Relaxed structures from a DFT study of Hf on Nb's site at the 1/2⟨111⟩ edge dislocation in Nb (Im-3m)

They can include metastable forms and reference structures, such as a clean host or a free molecule. Learned potentials proposed many of the starting structures, and made any amorphous part.

The defect in the dipole's cell (HfNb413), relaxed in PBEsol with the first 233 atoms held:
414
Lattice="32.6508 0 0 0.5205 27.8185 -2.6723 0 0 8.0168" pbc="T T T"
Nb 3.41 17.716 -1.375
Nb 6.192 17.789 -1.361
Nb 11.879 22.409 -1.353
Nb 11.954 26.943 -1.353
Nb 9.033 27.004 -1.351
Nb 8.995 17.804 -1.336
Nb 11.789 17.762 -1.32
Nb 6.155 22.422 -1.344
Nb 9.017 22.437 -1.348
Nb 3.171 26.859 -1.346
Nb 6.121 26.969 -1.348
Nb 3.302 5.685 -0.053
Nb 6.39 5.885 -0.086
Nb 0.581 1.146 -0.026
Nb 15.481 1.141 0.003
Nb 3.584 1.307 -0.032
Nb 12.477 1.31 0.004
Nb 6.557 1.438 -0.029
Nb 9.505 1.443 -0.002
Nb 21.5 5.403 -0.008
Nb 27.224 5.407 -0.016
Nb 18.624 5.462 0.002
Nb 30.104 5.469 -0.021
Nb 0.351 5.561 -0.037
Nb 15.724 5.557 0.021
Nb 12.765 5.692 0.037
Nb 21.573 10.046 -0.038
Nb 24.371 10.016 -0.019
Nb 27.172 10.042 0.006
Nb 18.805 10.137 -0.041
Nb 29.946 10.129 0.016
Nb 16.091 10.279 -0.03
Nb 32.67 10.267 0.012
Nb 2.693 10.448 0
Nb 13.425 10.468 -0.014
Nb 5.356 10.669 -0.003
Nb 10.761 10.688 -0.009
Nb 8.059 10.792 -0.005
Nb 2.559 15.285 -0.034
Nb 13.566 15.306 0.016
Nb 5.293 15.411 -0.029
Nb 10.831 15.423 0.014
Nb 8.061 15.461 -0.008
Nb 5.227 20.105 -0.019
Nb 8.063 20.132 -0.009
Nb 10.899 20.116 -0.001
Nb 13.863 24.626 -0.031
Nb 5.172 24.683 -0.001
Nb 8.065 24.728 -0.011
Nb 10.952 24.707 -0.021
Nb 9.659 5.895 0.06
Nb 4.67 8.166 1.25
Nb 7.227 8.385 1.241
Nb 17.57 3.249 1.349
Nb 32.135 3.3 1.299
Nb 2.482 3.455 1.286
Nb 5.515 3.633 1.29
Nb 8.533 3.694 1.328
Nb 20.587 7.726 1.312
Nb 23.418 7.691 1.316
Nb 26.255 7.699 1.328
Nb 29.085 7.746 1.334
Nb 17.778 7.8 1.318
Nb 31.895 7.833 1.331
Nb 15.009 7.916 1.344
Nb 2.006 7.959 1.305
Nb 17.977 12.588 1.302
Nb 31.684 12.628 1.341
Nb 1.711 12.812 1.332
Nb 15.299 12.77 1.318
Nb 4.395 12.996 1.317
Nb 12.624 12.958 1.338
Nb 7.131 13.103 1.322
Nb 9.905 13.091 1.343
Nb 4.333 17.747 1.3
Nb 7.125 17.8 1.319
Nb 9.928 17.796 1.343
Nb 4.239 22.39 1.33
Nb 7.11 22.431 1.327
Nb 9.97 22.432 1.323
Nb 12.837 22.391 1.317
Nb 4.16 26.903 1.324
Nb 12.938 26.906 1.319
Nb 7.095 26.991 1.324
Nb 10.002 26.994 1.32
Nb 14.587 3.4 1.363
Nb 11.556 3.588 1.361
Nb 12.324 8.103 1.392
Nb 9.76 8.363 1.449
Nb 12.713 17.734 1.354
Nb 1.583 1.199 2.643
Nb 4.579 1.356 2.639
Nb 7.54 1.46 2.65
Nb 31.067 5.497 2.647
Nb 1.327 5.598 2.631
Nb 4.307 5.744 2.611
Nb 7.445 5.911 2.619
Nb 22.504 10.029 2.639
Nb 19.723 10.1 2.63
Nb 16.988 10.227 2.637
Nb 3.465 15.334 2.638
Nb 6.213 15.436 2.649
Nb 11.918 24.685 2.648
Nb 13.477 1.254 2.675
Nb 10.491 1.409 2.674
Nb 19.585 5.438 2.669
Nb 22.454 5.392 2.662
Nb 25.314 5.388 2.658
Nb 28.182 5.424 2.655
Nb 16.697 5.521 2.687
Nb 13.761 5.641 2.702
Nb 10.708 5.841 2.738
Nb 25.306 10.019 2.662
Nb 28.101 10.064 2.683
Nb 30.86 10.171 2.688
Nb 0.913 10.322 2.68
Nb 14.311 10.4 2.653
Nb 3.578 10.52 2.668
Nb 11.655 10.622 2.663
Nb 6.257 10.727 2.669
Nb 8.96 10.781 2.669
Nb 14.467 15.253 2.684
Nb 11.748 15.392 2.689
Nb 8.987 15.458 2.673
Nb 6.172 20.118 2.656
Nb 9.008 20.131 2.667
Nb 11.842 20.102 2.672
Nb 6.139 24.705 2.668
Nb 9.026 24.729 2.659
Nb 5.519 8.267 3.889
Nb 0.478 3.348 3.967
Nb 15.587 3.345 4.031
Nb 3.492 3.516 3.958
Nb 12.568 3.525 4.036
Nb 6.523 3.672 3.973
Nb 9.539 3.677 4.014
Nb 21.529 7.71 3.985
Nb 24.364 7.689 3.992
Nb 27.2 7.711 4.003
Nb 18.711 7.77 3.987
Nb 30.025 7.771 4.008
Nb 0.172 7.871 3.996
Nb 15.926 7.873 4.006
Nb 2.905 8.016 3.965
Nb 13.208 8.029 4.043
Nb 8.07 8.384 3.988
Nb 16.19 12.708 3.986
Nb 32.579 12.689 4.011
Nb 2.602 12.876 4
Nb 13.518 12.897 4.004
Nb 5.299 13.046 3.986
Nb 8.057 13.111 4.001
Nb 10.819 13.059 4.019
Nb 13.632 17.699 4.026
Nb 5.261 17.772 3.977
Nb 8.06 17.805 4
Nb 10.86 17.782 4.021
Nb 5.198 22.408 4.001
Nb 8.063 22.436 3.999
Nb 10.923 22.423 3.994
Nb 5.144 26.94 3.997
Nb 13.928 26.86 3.991
Nb 8.065 27.003 3.995
Nb 10.976 26.972 3.992
Nb 10.613 8.295 4.126
Nb 14.479 1.197 5.348
Nb 2.585 1.254 5.315
Nb 5.571 1.402 5.312
Nb 11.483 1.362 5.349
Nb 8.523 1.462 5.334
Nb 20.543 5.418 5.339
Nb 23.407 5.386 5.333
Nb 26.268 5.395 5.329
Nb 29.142 5.445 5.326
Nb 32.032 5.528 5.313
Nb 2.31 5.639 5.299
Nb 5.342 5.82 5.266
Nb 23.437 10.02 5.318
Nb 26.24 10.027 5.343
Nb 20.645 10.069 5.304
Nb 17.893 10.18 5.306
Nb 15.199 10.337 5.321
Nb 1.804 10.383 5.349
Nb 12.541 10.544 5.335
Nb 4.464 10.599 5.34
Nb 9.86 10.743 5.339
Nb 7.158 10.771 5.339
Nb 1.658 15.23 5.313
Nb 4.376 15.377 5.312
Nb 7.136 15.454 5.328
Nb 4.285 20.088 5.324
Nb 7.117 20.128 5.332
Nb 9.954 20.126 5.343
Nb 12.782 20.083 5.344
Nb 4.203 24.656 5.346
Nb 7.102 24.72 5.337
Nb 9.988 24.722 5.328
Nb 12.888 24.658 5.317
Nb 17.661 5.49 5.352
Nb 14.746 5.596 5.37
Nb 11.752 5.76 5.393
Nb 8.58 5.912 5.356
Nb 29.026 10.093 5.359
Nb 31.768 10.217 5.36
Nb 15.363 15.196 5.351
Nb 9.91 15.445 5.353
Nb 12.66 15.353 5.362
Nb 31.147 3.257 6.648
Nb 1.477 3.4 6.634
Nb 4.504 3.579 6.631
Nb 3.794 8.084 6.621
Nb 6.368 8.347 6.551
Nb 16.581 3.294 6.699
Nb 13.58 3.459 6.709
Nb 10.547 3.64 6.699
Nb 7.53 3.692 6.659
Nb 19.647 7.746 6.658
Nb 22.473 7.699 6.658
Nb 25.31 7.691 6.669
Nb 28.143 7.726 6.677
Nb 16.848 7.834 6.669
Nb 30.961 7.8 6.679
Nb 1.093 7.912 6.66
Nb 14.101 7.968 6.701
Nb 8.903 8.386 6.742
Nb 17.082 12.647 6.652
Nb 0.82 12.751 6.68
Nb 14.409 12.833 6.669
Nb 3.497 12.938 6.667
Nb 11.725 13.014 6.689
Nb 6.211 13.083 6.66
Nb 8.982 13.107 6.681
Nb 11.458 8.194 6.768
Nb 23.73 21.883 -1.461
Nb 25.29 17.008 -1.354
Nb 27.992 17.185 -1.357
Nb 30.646 17.415 -1.366
Nb 0.675 17.588 -1.376
Nb 20.62 22.099 -1.397
Nb 17.659 22.239 -1.38
Nb 14.757 22.34 -1.363
Nb 23.886 26.366 -1.351
Nb 20.918 26.483 -1.36
Nb 17.921 26.647 -1.361
Nb 14.92 26.811 -1.356
Nb 22.582 17.094 -1.349
Nb 19.912 17.312 -1.345
Nb 17.252 17.508 -1.331
Nb 14.547 17.658 -1.32
Nb 27.058 21.974 -1.273
Nb 30.106 22.168 -1.318
Nb 33.041 22.283 -1.328
Nb 3.279 22.368 -1.341
Nb 26.848 26.416 -1.338
Nb 29.827 26.55 -1.333
Nb 32.828 26.71 -1.337
Nb 24.405 19.384 -0.057
Nb 21.871 19.581 -0.118
Nb 24.355 0.821 -0.011
Nb 21.44 0.859 -0.009
Nb 27.272 0.867 -0.012
Nb 18.48 0.983 -0.005
Nb 30.233 0.992 -0.016
Nb 24.36 5.384 -0.013
Nb 24.374 14.695 -0.02
Nb 27.146 14.748 0.002
Nb 21.617 14.775 -0.034
Nb 29.848 14.92 -0.014
Nb 18.927 14.951 -0.014
Nb 16.257 15.137 0.001
Nb 32.52 15.11 -0.026
Nb 19.247 19.819 -0.042
Nb 29.543 19.78 0.017
Nb 32.265 19.937 -0.011
Nb 2.406 20.04 -0.024
Nb 16.511 19.961 -0.013
Nb 13.719 20.059 -0.001
Nb 22.865 24.154 -0.035
Nb 25.893 24.199 -0.02
Nb 19.823 24.33 -0.049
Nb 28.912 24.29 0.021
Nb 16.814 24.497 -0.041
Nb 31.931 24.458 0.017
Nb 2.25 24.591 0.006
Nb 26.948 19.504 0.101
Nb 20.499 3.148 1.338
Nb 23.394 3.095 1.326
Nb 26.282 3.112 1.318
Nb 29.188 3.184 1.309
Nb 20.687 12.442 1.294
Nb 23.444 12.362 1.307
Nb 26.224 12.372 1.335
Nb 28.978 12.467 1.347
Nb 23.482 17.036 1.318
Nb 26.192 17.052 1.316
Nb 20.793 17.234 1.322
Nb 28.879 17.266 1.317
Nb 18.14 17.447 1.337
Nb 31.536 17.478 1.303
Nb 1.58 17.635 1.296
Nb 15.456 17.612 1.349
Hf 24.879 21.884 1.331
Nb 21.624 22.028 1.269
Nb 18.638 22.199 1.291
Nb 1.353 22.314 1.338
Nb 15.72 22.309 1.304
Nb 21.911 26.442 1.306
Nb 24.873 26.371 1.327
Nb 27.834 26.455 1.345
Nb 18.92 26.595 1.309
Nb 30.827 26.605 1.341
Nb 1.178 26.762 1.332
Nb 15.919 26.758 1.314
Nb 28.114 22.055 1.365
Nb 31.089 22.21 1.35
Nb 22.717 19.478 2.531
Nb 22.526 14.733 2.637
Nb 0.762 15.171 2.644
Nb 20.137 19.754 2.615
Nb 3.344 20.067 2.649
Nb 20.83 24.273 2.625
Nb 17.809 24.448 2.626
Nb 14.839 24.588 2.638
Nb 22.412 0.842 2.662
Nb 25.324 0.832 2.662
Nb 19.472 0.934 2.664
Nb 28.256 0.907 2.661
Nb 31.232 1.043 2.653
Nb 16.481 1.087 2.672
Nb 25.302 14.698 2.661
Nb 28.052 14.798 2.671
Nb 19.818 14.888 2.651
Nb 30.739 14.985 2.653
Nb 17.148 15.075 2.669
Nb 25.257 19.383 2.723
Nb 27.793 19.618 2.742
Nb 30.437 19.843 2.678
Nb 17.431 19.92 2.65
Nb 0.539 19.976 2.654
Nb 14.653 20.031 2.67
Nb 23.845 24.194 2.672
Nb 26.873 24.166 2.686
Nb 29.918 24.345 2.695
Nb 32.926 24.504 2.685
Nb 3.229 24.626 2.675
Nb 22.687 21.953 3.915
Nb 21.467 3.125 4.007
Nb 24.357 3.096 3.996
Nb 27.249 3.132 3.986
Nb 18.551 3.211 4.016
Nb 30.166 3.219 3.979
Nb 21.601 12.406 3.968
Nb 24.371 12.355 3.989
Nb 27.146 12.396 4.014
Nb 18.874 12.534 3.97
Nb 29.886 12.516 4.02
Nb 24.382 17.001 3.989
Nb 27.094 17.115 3.984
Nb 21.681 17.159 3.994
Nb 29.76 17.344 3.983
Nb 19.028 17.384 4.005
Nb 32.427 17.537 3.971
Nb 16.357 17.563 4.018
Nb 2.493 17.678 3.968
Nb 29.11 22.117 4.036
Nb 19.623 22.156 3.958
Nb 32.067 22.248 4.021
Nb 2.317 22.343 4.006
Nb 16.684 22.276 3.969
Nb 13.795 22.367 3.986
Nb 22.897 26.407 3.989
Nb 25.858 26.373 4.004
Nb 19.92 26.539 3.983
Nb 28.828 26.495 4.011
Nb 16.92 26.703 3.984
Nb 31.826 26.655 4.01
Nb 2.176 26.812 4.001
Nb 26.014 21.893 4.119
Nb 23.567 19.416 5.219
Nb 23.387 0.829 5.332
Nb 26.299 0.848 5.333
Nb 20.455 0.898 5.334
Nb 29.241 0.945 5.332
Nb 17.48 1.035 5.342
Nb 32.231 1.093 5.322
Nb 23.445 14.708 5.316
Nb 26.228 14.716 5.342
Nb 20.715 14.831 5.316
Nb 28.953 14.858 5.337
Nb 18.037 15.014 5.336
Nb 31.629 15.048 5.322
Nb 21.015 19.678 5.262
Nb 18.344 19.874 5.312
Nb 31.348 19.894 5.341
Nb 1.471 20.011 5.321
Nb 15.584 19.999 5.338
Nb 24.868 24.128 5.335
Nb 21.842 24.208 5.304
Nb 18.808 24.391 5.296
Nb 15.822 24.545 5.307
Nb 26.104 19.427 5.447
Nb 28.661 19.708 5.382
Nb 27.898 24.222 5.361
Nb 30.933 24.403 5.364
Nb 1.268 24.55 5.353
Nb 22.521 12.38 6.644
Nb 19.777 12.486 6.639
Nb 22.433 3.106 6.675
Nb 25.32 3.098 6.666
Nb 19.529 3.175 6.686
Nb 28.217 3.156 6.656
Nb 25.298 12.357 6.671
Nb 28.065 12.427 6.69
Nb 30.788 12.569 6.69

The defect in the dipole's cell (HfNb413), relaxed in PBEsol with the first 233 atoms held:
414
Lattice="32.6508 0 0 0.5205 27.8185 -2.6723 0 0 8.0168" pbc="T T T"
Nb 3.41 17.716 -1.375
Nb 6.192 17.789 -1.361
Nb 11.879 22.409 -1.353
Nb 11.954 26.943 -1.353
Nb 9.033 27.004 -1.351
Nb 8.995 17.804 -1.336
Nb 11.789 17.762 -1.32
Nb 3.279 22.367 -1.34
Nb 6.155 22.422 -1.344
Nb 9.017 22.437 -1.348
Nb 3.171 26.859 -1.346
Nb 6.121 26.969 -1.348
Nb 3.302 5.685 -0.053
Nb 6.39 5.885 -0.086
Nb 0.581 1.146 -0.026
Nb 3.584 1.307 -0.032
Nb 12.477 1.31 0.004
Nb 6.557 1.438 -0.029
Nb 9.505 1.443 -0.002
Nb 21.5 5.403 -0.008
Nb 24.36 5.384 -0.013
Nb 27.224 5.407 -0.016
Nb 18.624 5.462 0.002
Nb 30.104 5.469 -0.021
Nb 0.351 5.561 -0.037
Nb 15.724 5.557 0.021
Nb 12.765 5.692 0.037
Nb 21.573 10.046 -0.038
Nb 24.371 10.016 -0.019
Nb 27.172 10.042 0.006
Nb 18.805 10.137 -0.041
Nb 29.946 10.129 0.016
Nb 16.091 10.279 -0.03
Nb 32.67 10.267 0.012
Nb 2.693 10.448 0
Nb 13.425 10.468 -0.014
Nb 5.356 10.669 -0.003
Nb 10.761 10.688 -0.009
Nb 8.059 10.792 -0.005
Nb 2.559 15.285 -0.034
Nb 13.566 15.306 0.016
Nb 5.293 15.411 -0.029
Nb 10.831 15.423 0.014
Nb 8.061 15.461 -0.008
Nb 2.405 20.04 -0.023
Nb 5.227 20.105 -0.019
Nb 8.063 20.132 -0.009
Nb 10.899 20.116 -0.001
Nb 2.25 24.59 0.007
Nb 5.172 24.683 -0.001
Nb 8.065 24.728 -0.011
Nb 10.952 24.707 -0.021
Nb 9.659 5.895 0.06
Nb 4.67 8.166 1.25
Nb 7.227 8.385 1.241
Nb 32.135 3.3 1.299
Nb 2.482 3.455 1.286
Nb 5.515 3.633 1.29
Nb 8.533 3.694 1.328
Nb 20.587 7.726 1.312
Nb 23.418 7.691 1.316
Nb 26.255 7.699 1.328
Nb 29.085 7.746 1.334
Nb 17.778 7.8 1.318
Nb 31.895 7.833 1.331
Nb 15.009 7.916 1.344
Nb 2.006 7.959 1.305
Nb 31.684 12.628 1.341
Nb 1.711 12.812 1.332
Nb 15.299 12.77 1.318
Nb 4.395 12.996 1.317
Nb 12.624 12.958 1.338
Nb 7.131 13.103 1.322
Nb 9.905 13.091 1.343
Nb 4.333 17.747 1.3
Nb 7.125 17.8 1.319
Nb 9.928 17.796 1.343
Nb 4.239 22.39 1.33
Nb 7.11 22.431 1.327
Nb 9.97 22.432 1.323
Nb 4.16 26.903 1.324
Nb 12.938 26.906 1.319
Nb 7.095 26.991 1.324
Nb 10.002 26.994 1.32
Nb 14.587 3.4 1.363
Nb 11.556 3.588 1.361
Nb 12.324 8.103 1.392
Nb 9.76 8.363 1.449
Nb 12.713 17.734 1.354
Nb 1.583 1.199 2.643
Nb 4.579 1.356 2.639
Nb 7.54 1.46 2.65
Nb 31.067 5.497 2.647
Nb 1.327 5.598 2.631
Nb 4.307 5.744 2.611
Nb 7.445 5.911 2.619
Nb 22.504 10.029 2.639
Nb 19.723 10.1 2.63
Nb 16.988 10.227 2.637
Nb 0.761 15.171 2.644
Nb 3.465 15.334 2.638
Nb 6.213 15.436 2.649
Nb 3.344 20.066 2.65
Nb 11.918 24.685 2.648
Nb 13.477 1.254 2.675
Nb 10.491 1.409 2.674
Nb 19.585 5.438 2.669
Nb 22.454 5.392 2.662
Nb 25.314 5.388 2.658
Nb 28.182 5.424 2.655
Nb 16.697 5.521 2.687
Nb 13.761 5.641 2.702
Nb 10.708 5.841 2.738
Nb 25.306 10.019 2.662
Nb 28.101 10.064 2.683
Nb 30.86 10.171 2.688
Nb 0.913 10.322 2.68
Nb 14.311 10.4 2.653
Nb 3.578 10.52 2.668
Nb 11.655 10.622 2.663
Nb 6.257 10.727 2.669
Nb 8.96 10.781 2.669
Nb 14.467 15.253 2.684
Nb 11.748 15.392 2.689
Nb 8.987 15.458 2.673
Nb 6.172 20.118 2.656
Nb 9.008 20.131 2.667
Nb 11.842 20.102 2.672
Nb 3.228 24.626 2.676
Nb 6.139 24.705 2.668
Nb 9.026 24.729 2.659
Nb 5.519 8.267 3.889
Nb 30.165 3.218 3.98
Nb 0.478 3.348 3.967
Nb 15.587 3.345 4.031
Nb 3.492 3.516 3.958
Nb 12.568 3.525 4.036
Nb 6.523 3.672 3.973
Nb 9.539 3.677 4.014
Nb 21.529 7.71 3.985
Nb 24.364 7.689 3.992
Nb 27.2 7.711 4.003
Nb 18.711 7.77 3.987
Nb 30.025 7.771 4.008
Nb 0.172 7.871 3.996
Nb 15.926 7.873 4.006
Nb 2.905 8.016 3.965
Nb 13.208 8.029 4.043
Nb 8.07 8.384 3.988
Nb 16.19 12.708 3.986
Nb 32.579 12.689 4.011
Nb 2.602 12.876 4
Nb 13.518 12.897 4.004
Nb 5.299 13.046 3.986
Nb 8.057 13.111 4.001
Nb 10.819 13.059 4.019
Nb 2.492 17.678 3.969
Nb 5.261 17.772 3.977
Nb 8.06 17.805 4
Nb 10.86 17.782 4.021
Nb 5.198 22.408 4.001
Nb 8.063 22.436 3.999
Nb 10.923 22.423 3.994
Nb 2.176 26.812 4.002
Nb 5.144 26.94 3.997
Nb 8.065 27.003 3.995
Nb 10.976 26.972 3.992
Nb 10.613 8.295 4.126
Nb 14.479 1.197 5.348
Nb 2.585 1.254 5.315
Nb 5.571 1.402 5.312
Nb 11.483 1.362 5.349
Nb 8.523 1.462 5.334
Nb 20.543 5.418 5.339
Nb 26.268 5.395 5.329
Nb 29.142 5.445 5.326
Nb 32.032 5.528 5.313
Nb 2.31 5.639 5.299
Nb 5.342 5.82 5.266
Nb 23.437 10.02 5.318
Nb 26.24 10.027 5.343
Nb 20.645 10.069 5.304
Nb 17.893 10.18 5.306
Nb 15.199 10.337 5.321
Nb 1.804 10.383 5.349
Nb 12.541 10.544 5.335
Nb 4.464 10.599 5.34
Nb 9.86 10.743 5.339
Nb 7.158 10.771 5.339
Nb 1.658 15.23 5.313
Nb 4.376 15.377 5.312
Nb 7.136 15.454 5.328
Nb 4.285 20.088 5.324
Nb 7.117 20.128 5.332
Nb 9.954 20.126 5.343
Nb 4.203 24.656 5.346
Nb 7.102 24.72 5.337
Nb 9.988 24.722 5.328
Nb 17.661 5.49 5.352
Nb 14.746 5.596 5.37
Nb 11.752 5.76 5.393
Nb 8.58 5.912 5.356
Nb 29.026 10.093 5.359
Nb 31.768 10.217 5.36
Nb 9.91 15.445 5.353
Nb 12.66 15.353 5.362
Nb 31.147 3.257 6.648
Nb 1.477 3.4 6.634
Nb 4.504 3.579 6.631
Nb 3.794 8.084 6.621
Nb 6.368 8.347 6.551
Nb 16.581 3.294 6.699
Nb 13.58 3.459 6.709
Nb 10.547 3.64 6.699
Nb 7.53 3.692 6.659
Nb 19.647 7.746 6.658
Nb 22.473 7.699 6.658
Nb 25.31 7.691 6.669
Nb 28.143 7.726 6.677
Nb 16.848 7.834 6.669
Nb 30.961 7.8 6.679
Nb 1.093 7.912 6.66
Nb 14.101 7.968 6.701
Nb 8.903 8.386 6.742
Nb 17.082 12.647 6.652
Nb 30.786 12.571 6.689
Nb 0.82 12.751 6.68
Nb 14.409 12.833 6.669
Nb 3.497 12.938 6.667
Nb 11.725 13.014 6.689
Nb 6.211 13.083 6.66
Nb 8.982 13.107 6.681
Nb 11.458 8.194 6.768
Nb 25.282 17.027 -1.356
Nb 22.573 17.066 -1.353
Nb 27.978 17.21 -1.356
Nb 30.634 17.422 -1.367
Nb 0.669 17.587 -1.375
Hf 23.865 21.887 -1.366
Nb 20.637 22.083 -1.389
Nb 17.67 22.241 -1.377
Nb 14.759 22.344 -1.363
Nb 20.926 26.479 -1.36
Nb 17.926 26.643 -1.36
Nb 14.924 26.809 -1.355
Nb 19.893 17.292 -1.349
Nb 17.239 17.504 -1.332
Nb 14.544 17.659 -1.32
Nb 27.124 22.002 -1.293
Nb 30.119 22.169 -1.318
Nb 33.042 22.278 -1.33
Nb 23.893 26.375 -1.343
Nb 26.851 26.423 -1.322
Nb 29.834 26.56 -1.327
Nb 32.833 26.713 -1.335
Nb 21.829 19.528 -0.133
Nb 24.351 0.826 -0.003
Nb 21.435 0.862 -0.004
Nb 27.275 0.879 -0.006
Nb 18.481 0.976 -0.002
Nb 30.238 0.999 -0.013
Nb 15.482 1.14 0.003
Nb 24.383 14.695 -0.019
Nb 21.615 14.761 -0.038
Nb 27.145 14.761 -0.002
Nb 18.919 14.941 -0.018
Nb 29.841 14.929 -0.017
Nb 16.252 15.134 0.001
Nb 32.515 15.113 -0.026
Nb 24.374 19.383 0.004
Nb 19.231 19.811 -0.046
Nb 29.527 19.79 0.013
Nb 32.26 19.934 -0.013
Nb 16.506 19.964 -0.015
Nb 13.718 20.063 -0.001
Nb 25.89 24.141 0.013
Nb 22.863 24.211 -0.003
Nb 19.841 24.322 -0.044
Nb 28.929 24.298 0.026
Nb 16.825 24.496 -0.04
Nb 31.941 24.459 0.018
Nb 13.863 24.627 -0.031
Nb 26.908 19.553 0.088
Nb 21.69 21.998 1.247
Nb 20.498 3.147 1.34
Nb 23.393 3.097 1.329
Nb 26.281 3.115 1.32
Nb 17.569 3.249 1.35
Nb 29.189 3.187 1.312
Nb 20.688 12.437 1.293
Nb 23.451 12.36 1.308
Nb 26.228 12.375 1.334
Nb 28.978 12.472 1.346
Nb 17.973 12.586 1.301
Nb 23.474 17.015 1.316
Nb 26.184 17.078 1.312
Nb 20.778 17.209 1.322
Nb 28.861 17.287 1.313
Nb 18.128 17.441 1.336
Nb 31.524 17.483 1.302
Nb 1.577 17.635 1.296
Nb 15.45 17.613 1.35
Nb 18.651 22.198 1.291
Nb 1.355 22.311 1.338
Nb 15.721 22.314 1.303
Nb 12.837 22.393 1.317
Nb 21.915 26.435 1.322
Nb 24.879 26.362 1.334
Nb 27.842 26.458 1.344
Nb 18.928 26.585 1.316
Nb 30.832 26.609 1.342
Nb 1.182 26.764 1.333
Nb 15.924 26.755 1.316
Nb 25.015 21.876 1.427
Nb 28.133 22.071 1.372
Nb 31.1 22.208 1.353
Nb 22.672 19.444 2.528
Nb 22.53 14.725 2.637
Nb 19.813 14.878 2.646
Nb 20.114 19.739 2.606
Nb 17.423 19.922 2.648
Nb 20.855 24.249 2.634
Nb 17.821 24.44 2.63
Nb 14.842 24.588 2.64
Nb 22.413 0.84 2.668
Nb 25.325 0.833 2.667
Nb 19.471 0.933 2.668
Nb 28.255 0.91 2.665
Nb 31.233 1.045 2.655
Nb 16.483 1.085 2.674
Nb 25.311 14.704 2.662
Nb 28.049 14.813 2.666
Nb 30.733 14.991 2.651
Nb 17.142 15.071 2.668
Nb 27.762 19.648 2.726
Nb 30.427 19.846 2.676
Nb 0.536 19.972 2.653
Nb 14.651 20.036 2.671
Nb 23.887 24.132 2.66
Nb 26.912 24.187 2.69
Nb 29.944 24.357 2.697
Nb 32.935 24.507 2.686
Nb 25.209 19.407 2.751
Nb 22.735 21.909 3.866
Nb 21.466 3.122 4.009
Nb 24.356 3.094 3.999
Nb 27.247 3.134 3.989
Nb 18.552 3.207 4.019
Nb 21.604 12.403 3.967
Nb 24.377 12.355 3.989
Nb 27.15 12.399 4.012
Nb 18.873 12.531 3.968
Nb 29.885 12.519 4.018
Nb 24.381 17 3.989
Nb 21.673 17.134 3.997
Nb 27.087 17.139 3.986
Nb 19.013 17.371 4.003
Nb 29.745 17.358 3.981
Nb 32.42 17.537 3.971
Nb 16.349 17.562 4.018
Nb 13.63 17.7 4.026
Nb 19.647 22.146 3.955
Nb 29.133 22.127 4.032
Nb 32.076 22.245 4.021
Nb 2.318 22.34 4.007
Nb 16.694 22.279 3.97
Nb 13.797 22.371 3.987
Nb 22.907 26.385 3.997
Nb 25.868 26.395 4.011
Nb 19.929 26.526 3.99
Nb 28.838 26.509 4.017
Nb 16.927 26.697 3.987
Nb 31.833 26.662 4.012
Nb 13.928 26.86 3.991
Nb 26.061 21.937 4.073
Nb 23.522 19.389 5.244
Nb 20.986 19.65 5.246
Nb 23.383 0.824 5.341
Nb 26.294 0.845 5.338
Nb 20.459 0.886 5.341
Nb 17.484 1.029 5.345
Nb 29.243 0.952 5.334
Nb 32.234 1.096 5.322
Nb 23.406 5.386 5.333
Nb 23.455 14.702 5.318
Nb 26.234 14.723 5.342
Nb 20.711 14.815 5.311
Nb 28.948 14.869 5.333
Nb 18.031 15.008 5.334
Nb 31.623 15.052 5.321
Nb 18.335 19.872 5.31
Nb 31.339 19.893 5.339
Nb 1.469 20.007 5.322
Nb 15.582 20.003 5.338
Nb 12.781 20.085 5.344
Nb 21.883 24.186 5.308
Nb 24.911 24.19 5.322
Nb 18.835 24.379 5.299
Nb 15.831 24.543 5.308
Nb 12.887 24.659 5.317
Nb 15.36 15.195 5.35
Nb 26.059 19.461 5.448
Nb 28.637 19.724 5.373
Nb 27.923 24.246 5.369
Nb 30.944 24.412 5.367
Nb 1.27 24.55 5.355
Nb 22.525 12.376 6.644
Nb 19.777 12.481 6.638
Nb 22.429 3.104 6.676
Nb 25.317 3.101 6.667
Nb 19.526 3.174 6.688
Nb 28.215 3.157 6.658
Nb 25.304 12.36 6.671
Nb 28.066 12.431 6.688
